Ti4ZrN6 (space group Cmcm, #63), F(i) defect by GGA-PBEsol => binding energy of one added F atom -0.83 eV, volume that one added F atom takes up 20.6 Å³, change of the cell's net moment with one F atom added 0.00 μB
scandium carbodiimide (space group R-3c, #167), F(i) defect by r²SCAN => binding energy of one added F atom 1.01 eV, volume that one added F atom takes up 3.3 Å³, change of the cell's net moment with one F atom added 1 μB
Ti5Si4 (space group P4_12_12, #92), F(i) defect by r²SCAN => binding energy of one added F atom 2.07 eV, volume that one added F atom takes up 9.7 Å³, change of the cell's net moment with one F atom added 0.00 μB
ordered Zr0.5Ti0.5N (space group R-3m, #166), F(i) defect by r²SCAN => binding energy of one added F atom -0.62 eV, volume that one added F atom takes up 12.5 Å³, change of the cell's net moment with one F atom added 0.00 μB